Simulation summary

We ran r2SCAN+rVV10 on a t-Hf0.5Zr0.5O2 (101) slab in vacuum (P42/nmc, 6 cation layers) (indexed with a = 3.6 Å, b = 3.6 Å, c = 5.2 Å, alternating Hf/Zr layers, coverage of 2 H2O per 45 Å² surface cell on each side) (remark: the same calculation in HSE06 missed its lab check; sensitive to the arrangement of H; the k-mesh can miss a band edge) and found that its ionisation energy (from the bulk band edge, face with the higher vacuum level) is 7.17 eV and its ionisation energy (from the bulk band edge, face with the lower vacuum level) is 7.01 eV. We ran rev-vdW-DF2 on r2SCAN+rVV10 geometries on the reaction Si-H + HBr → Si-Br + H2 of one molecule with one Si-H bond in amorphous Si36N22C28H54 (SiCN:H, [H] = 39 at.%) (at one Si–H bond of length 1.49 Å chosen for an energetically low product, with nearest neighbours 1 H and 3 N for the attacked atom and 1 Si for the leaving atom) (remark: barely checked against measurements; the glass is a bond-switching model; other bonds change too; probably about 0.2 eV too low, to judge by coupled cluster on molecules) and found that its transition-state energy (relative to the free gas and the empty glass) is 0.92 eV and its activation barrier (from the molecule's lowest state beside the bond) is 0.60 eV. We ran HSE06 hybrid DFT on the vacancy-B pair (v_{Si}–B_{Si}) in diamond cubic Si (charge 0, spin 1/2, about Cs symmetry, nucleus: Si with 4 Si at 2.36 Å, 3.81 Å from the atom with the most spin) (remark: the isotropic part lacks core polarization) and found that its principal ²⁹Si hyperfine value (smallest in size) is -21.9 MHz, its principal ²⁹Si hyperfine value (middle in size) is -22.8 MHz and its principal ²⁹Si hyperfine value (largest in size) is -35.8 MHz. We ran ωB97M-V/C-PCM//B3LYP-D4 on the aqueous cleavage of the Si-N bond of SiCl(OH)2-NHSiH3 (a cluster model of nitride with leftover Cl) by F⁻ (3 additional explicit H₂O, etchant at 1 mol L⁻¹, associative reaction path) (remark: this method missed its lab check; a lower path may exist; ωB97M-V's Si-N barriers are far below those from measured etch rates) and found that its Gibbs energy barrier at 25 °C (largest rise from the reactants or any minimum reached first) is 93.7 kJ/mol and its log10 of the Eyring rate per bond in s⁻¹ (25 °C, 1 mol/L of etchant) is -3.6. We ran r2SCAN meta-GGA on an O atom (bonded to 2 Ga and 1 Zn; 2.49 Å from the defect) at interstitial H (charge -1; as a hydroxyl; nearest metals Ga at 2.4 Å, Zn at 2.5 Å, Zn at 2.5 Å, Zn at 2.9 Å and Ga at 3.1 Å) in low-density amorphous InGaZnO4 (5.53 g/cm³) (remark: such values missed their lab check; a learned potential made the glass; it may ionize in a larger cell; metals trap two of the electrons, and in HSE06 such forms are almost never as stable as charge +1; includes a lasting rearrangement of the glass) and found that its quadrupole coupling C_Q of ¹⁷O is 5.42 MHz and its field-gradient asymmetry η is 0.11. When C on O's site next to In on Hf's site in monoclinic HfO2 (P21/c) (charge +3, at a 3-fold site of O, C1 symmetry, local vibrational mode: the highest of 3) is calculated with r2SCAN meta-GGA (remark: the structure may be metastable in r2SCAN), the share of the mode's kinetic energy (on the defect's C) is 0.72, the share of the mode's kinetic energy (on an O 1.40 Å from the defect's C) is 0.17, the share of the mode's kinetic energy (on an O 1.42 Å from the defect's C) is 0.06 and the share of the mode's kinetic energy (on an O 1.45 Å from the defect's C) is 0.03. When F on C's site next to a vacancy of C in 4H-SiC (P63mc) (in its lowest form at each charge) is calculated with HSE06 hybrid DFT (remark: not checked against measurements), the relaxation volume (charge 0) is 3.9 Å³, the slope of the formation energy with tensile biaxial strain in the (001) plane (charge 0) is -65 meV/%, the slope of the formation energy with tensile strain under uniaxial stress along [100] (charge 0, minimum over orientations) is -126 meV/% and the slope of the formation energy with tensile strain under uniaxial stress along [100] (charge 0, maximum over orientations) is 47 meV/%. When H3O⁺-promoted acid hydrolysis of the B–O bond of the B(OH)2–OSi(OH)3 cluster in water (model of borosilicate glass) (3 additional explicit H₂O, etchant at 1 mol L⁻¹, associative reaction path) is calculated with LC-ωPBE-D3(BJ)/SMD//B3LYP-D4 (remark: this method missed its lab check; probably too high, as the hydronium must stay beside the bond), the Gibbs energy of the reactant complex relative to the separated reactants (25 °C) is 36.0 kJ/mol, the Gibbs energy of the first transition state relative to the separated reactants (B-O forms, 25 °C) is 62.8 kJ/mol, the Gibbs energy of the first intermediate relative to the separated reactants (adduct, 25 °C) is 53.8 kJ/mol, the Gibbs energy of the second intermediate relative to the separated reactants (adduct, 25 °C) is 62.2 kJ/mol, the Gibbs energy of the third transition state relative to the separated reactants (B-O breaks and H transfer, 25 °C) is 78.1 kJ/mol and the Gibbs energy of the product complex relative to the separated reactants (25 °C) is 39.5 kJ/mol.